At the PBEsol ΔSCF on r2SCAN+rVV10 geometries level, a surface Hf atom (bonded to 4 F and O, and to 2 O of the adsorbate; 0.3 Å above the adsorbate-free surface's top heavy atom) beside intact adsorbed Si(OEt)4 on fluorinated m-HfO2(-111) at a coverage of 18.3 F atoms nm⁻² (at a coverage of 0.76/nm²) (remark: its lab check passed, but had no case like this; the surface is metastable, as it has a lower form; a bond of the surface opens; less sure for a transition metal in a compound) shows a Hf 4f7/2 binding energy shift relative to the substrate peak of 0.83 eV.